DFT results

Crystal, Space group, System, Theory, Remark, A_iso(¹¹⁵In) [MHz], Anisotropic ¹¹⁵In hyperfine interaction constant b (A∥ = a + 2b) [MHz]
ZnGaInO₄, P2/m, "Re_Ga center, Ga and Zn ordered in rows, charge +1, spin 3/2, about C1 symmetry, nucleus: In with 6 O at 2.13 to 2.25 Å, 3.7 Å from the atom with the most spin", r2SCAN on HSE06 geometries, the isotropic part lacks core polarization, 40.2, 1.52
zincblende InP, -, "V_In–N_P center, charge -2, spin 1/2, about Cs symmetry, nucleus: In with 4 P at 2.55 to 2.58 Å, 2.55 Å from the atom with the most spin", PBEsol on HSE06 geometries, the isotropic part lacks core polarization, -71.3, -1.30
bixbyite In2O3, Ia-3, "N on O's site next to Ti on In's site, charge +3, spin 1/2, on the In site with 6 O at a mean 2.19 Å, about C1 symmetry, nucleus: In with 5 O at 2.10 to 2.16 Å, 3.53 Å from the atom with the most spin", PBEsol on HSE06 geometries, the isotropic part lacks core polarization, 16.8, 2.82
baddeleyite-type HfO₂, -, "In_Hf–In_Hf center, charge -1, spin 1/2, about C1 symmetry, nucleus: In with 7 O at 2.11 to 2.31 Å, part of the defect, 2.19 Å from the atom with the most spin, mean of 2 alike", DD-PBE0 on HSE06 geometries, this charge is never the stable one; the isotropic part lacks core polarization, -69.7, -1.30